Calculated properties

GGA-PBE run on Cs2Ge2Cl3Br3 in Cm, no. 8, strained +2.25% in shear between [001] and [010] finished: computed lowest direct band-gap energy E_dir = 0.271 eV
LDA run on BaSrZrSnO6 in F-43m, no. 216, +2% equibiaxial strain in (001) finished: ρ = 6.320 g/cm^3, mean NN distance = 2.214 Å, shortest center-to-vertex distance in the Sn coordination polyhedron = 2.005 Å, longest center-to-vertex distance in the Sn coordination polyhedron = 2.075 Å, strain component in the direction normal to (001) = -1.079 %
GGA-PBEsol run on SrPbZr2O6 in Amm2, no. 38, lattice fixed to that of CaPbZr2O6 finished: computed electronic band gap = 3.32 eV
HSE06@PBE run on alpha-lithium iodate, -2% equibiaxial strain in (0001) finished: computed electronic band gap = 4.69 eV [measured: unstrained LiIO3 (P63): band gap 4.37 eV (298 K)]